PET-OMAD-S (machine-learned potential) predicts that half-Heusler LiMgBi has a Hill-averaged shear modulus G_H of 20.83 GPa, a Young's modulus (Voigt–Reuss–Hill average) of 50.94 GPa, a single-crystal elastic constant C11 of 52.87 GPa, a single-crystal elastic constant C12 of 19.52 GPa, a single-crystal elastic constant C44 of 24.17 GPa and a Poisson's ratio (Voigt–Reuss–Hill average) of 0.223.
PBEsol gives monoclinic PbSnSTe (P21/m, no. 11) a Hill-averaged shear modulus G_H of 28.37 GPa, a Young's modulus (Voigt–Reuss–Hill average) of 71.43 GPa, a Poisson's ratio (Voigt–Reuss–Hill average) of 0.259, a longitudinal wave speed c_L in a polycrystal of 3.495 km s⁻¹, a S-wave velocity of the polycrystalline material of 1.993 km s⁻¹ and a θ_D^el of 216.6 K.
PET-OMat-S (machine-learned potential) gives tetragonal V3P (I-4, no. 82) a Hill-averaged shear modulus G_H of 91.12 GPa, a Young's modulus (Voigt–Reuss–Hill average) of 235.3 GPa, a single-crystal elastic constant C11 of 285.9 GPa, a single-crystal elastic constant C12 of 148.3 GPa, a single-crystal elastic constant C13 of 122.8 GPa and a single-crystal elastic constant C33 of 330.5 GPa.
SevenNet-0 (machine-learned potential) predicts that monoclinic Hf2Ti2N3 (C2/m, no. 12) has a Hill-averaged shear modulus G_H of 93.47 GPa, a Young's modulus (Voigt–Reuss–Hill average) of 246.4 GPa, a Poisson's ratio (Voigt–Reuss–Hill average) of 0.318, a longitudinal wave speed c_L in a polycrystal of 6.032 km s⁻¹, a S-wave velocity of the polycrystalline material of 3.115 km s⁻¹ and a θ_D^el of 451.2 K.
r2SCAN gives rhombohedral In2CrAlO6 (R3, no. 146) a Hill-averaged shear modulus G_H of 100.6 GPa, a Young's modulus (Voigt–Reuss–Hill average) of 257.5 GPa, a single-crystal elastic constant C11 of 375.5 GPa, a single-crystal elastic constant C12 of 165.0 GPa and a single-crystal elastic constant C13 of 116.8 GPa.
SevenNet-0 (machine-learned potential) gives Ti5In4Ga (P4/mmm) a Hill-averaged shear modulus G_H of 20.05 GPa, a Young's modulus (Voigt–Reuss–Hill average) of 56.46 GPa, a single-crystal elastic constant C11 of 108.0 GPa, a single-crystal elastic constant C12 of 97.14 GPa, a single-crystal elastic constant C13 of 91.94 GPa and a single-crystal elastic constant C33 of 148.8 GPa.
PET-OMat-S (machine-learned potential) gives orthorhombic V3W3Mo2 (Immm, no. 71) a Hill-averaged shear modulus G_H of 79.34 GPa, a Young's modulus (Voigt–Reuss–Hill average) of 214.6 GPa, a Poisson's ratio (Voigt–Reuss–Hill average) of 0.353, a longitudinal wave speed c_L in a polycrystal of 5.293 km s⁻¹, a S-wave velocity of the polycrystalline material of 2.526 km s⁻¹ and a θ_D^el of 343.2 K.
SevenNet-l3i5 (machine-learned potential) predicts that Ag5Cu3 (C2/m) has a Hill-averaged shear modulus G_H of 25.19 GPa, a Young's modulus (Voigt–Reuss–Hill average) of 69.89 GPa, a Poisson's ratio (Voigt–Reuss–Hill average) of 0.388, a longitudinal wave speed c_L in a polycrystal of 3.777 km s⁻¹, a S-wave velocity of the polycrystalline material of 1.619 km s⁻¹ and a θ_D^el of 217.2 K.
vdW-DF2 predicts that tetragonal K2LiAgSe2 (P-4m2, no. 115) has a Hill-averaged shear modulus G_H of 12.65 GPa, a Young's modulus (Voigt–Reuss–Hill average) of 32.59 GPa, a formation energy referenced to the P4/nmm phases of KAgSe and KLiSe of 0.795 meV/atom, a Poisson's ratio (Voigt–Reuss–Hill average) of 0.288, a longitudinal wave speed c_L in a polycrystal of 3.475 km s⁻¹ and a S-wave velocity of the polycrystalline material of 1.896 km s⁻¹.
SevenNet-0 (machine-learned potential) gives orthorhombic Ce4B3C5 (Pmm2, no. 25) a Hill-averaged shear modulus G_H of 55.40 GPa, a Young's modulus (Voigt–Reuss–Hill average) of 145.5 GPa, a maximum zone-centre phonon frequency ω_max of the modelled cell of 1072 1/cm, a Poisson's ratio (Voigt–Reuss–Hill average) of 0.313, a longitudinal wave speed c_L in a polycrystal of 5.434 km s⁻¹ and a S-wave velocity of the polycrystalline material of 2.836 km s⁻¹.
PBEsol gives monoclinic Y2ScIn3Se6 (C2/m, no. 12) a Hill-averaged shear modulus G_H of 26.08 GPa, a Young's modulus (Voigt–Reuss–Hill average) of 65.34 GPa, a Poisson's ratio (Voigt–Reuss–Hill average) of 0.253, a longitudinal wave speed c_L in a polycrystal of 3.784 km s⁻¹ and a S-wave velocity of the polycrystalline material of 2.176 km s⁻¹.
EAM (force field) predicts that orthorhombic Fe2Ni3Pt4 (Fmm2, no. 42) has a Hill-averaged shear modulus G_H of 53.22 GPa, a Young's modulus (Voigt–Reuss–Hill average) of 146.6 GPa, a maximum zone-centre phonon frequency ω_max of the modelled cell of 253.5 1/cm, a formation energy referenced to the I4/mmm phases of Fe5Pt4 and Ni5Pt4 of -1.906 meV/atom, a Poisson's ratio (Voigt–Reuss–Hill average) of 0.377 and a longitudinal wave speed c_L in a polycrystal of 4.121 km s⁻¹.
MACE-MPA-0 (machine-learned potential) gives tetragonal CaNi4Si2 (P42/mnm, no. 136) a Hill-averaged shear modulus G_H of 60.36 GPa, a Young's modulus (Voigt–Reuss–Hill average) of 156.3 GPa, a single-crystal elastic constant C11 of 169.0 GPa, a single-crystal elastic constant C12 of 95.43 GPa, a single-crystal elastic constant C13 of 104.0 GPa and a single-crystal elastic constant C33 of 203.8 GPa.
PET-MAD-S 1.6 (machine-learned potential) gives orthorhombic Cu5Ge (Cmmm, no. 65) a Hill-averaged shear modulus G_H of 48.79 GPa, a Young's modulus (Voigt–Reuss–Hill average) of 129.5 GPa, a Poisson's ratio (Voigt–Reuss–Hill average) of 0.327, a longitudinal wave speed c_L in a polycrystal of 4.605 km s⁻¹, a S-wave velocity of the polycrystalline material of 2.334 km s⁻¹ and a θ_D^el of 339.6 K.
MACE-MPA-0 (machine-learned potential) predicts that tetragonal Sc4RuCo (I422, no. 97) has a Hill-averaged shear modulus G_H of 26.59 GPa, a Young's modulus (Voigt–Reuss–Hill average) of 71.66 GPa, a single-crystal elastic constant C11 of 130.9 GPa, a single-crystal elastic constant C12 of 78.03 GPa, a single-crystal elastic constant C13 of 41.76 GPa and a single-crystal elastic constant C33 of 125.4 GPa.
PET-OMAD-S (machine-learned potential) predicts that tetragonal CsLiCdSe2 (I-4m2, no. 119) has a Hill-averaged shear modulus G_H of 14.76 GPa, a Young's modulus (Voigt–Reuss–Hill average) of 36.69 GPa, a single-crystal elastic constant C11 of 51.36 GPa, a single-crystal elastic constant C12 of 10.19 GPa, a single-crystal elastic constant C13 of 13.80 GPa and a single-crystal elastic constant C33 of 36.97 GPa.